compound	symmetry	case	theory	remark	result
Al3Ni2	P-3m1	Hf impurity, chemical potentials bounded by the elemental phases or spontaneous vacancy formation, competing compounds not considered	optB86b-vdW on r²SCAN geometries	the same calculation in r2SCAN missed its lab check; this route is in doubt	activation energy for Al-vacancy-mediated diffusion at equilibrium under Ni-rich conditions, referenced to the most stable site 2.37 eV; activation energy for Al-vacancy-mediated diffusion at equilibrium under Al-rich conditions, referenced to the most stable site 3.39 eV
platinum dialuminide	Fm-3m	Ca impurity, chemical potentials bounded by the elemental phases or spontaneous vacancy formation, competing compounds not considered	r²SCAN	this method missed its lab check	activation energy for Al-vacancy-mediated diffusion at equilibrium under Pt-rich conditions, referenced to the most stable site 1.39 eV; activation energy for Al-vacancy-mediated diffusion at equilibrium under Al-rich conditions, referenced to the most stable site 3.06 eV